Q: What does r2SCAN on HSE06 geometries give for the vacancy–sulfur complex (Va$_{\mathrm{Ga}}$–S$_{\mathrm{As}}$) in gallium arsenide (GaAs) (charge 0, spin 1, about Cs symmetry, nucleus: As with 3 Ga at 2.44 to 2.46 Å, with the most spin, mean of 2 alike) (remark: the ground state is unsure)?
A: The quadrupole coupling constant e²qQ/h of ⁷⁵As is 54.7 MHz and the Voronoi atomic spin population ρ is 0.394 electrons.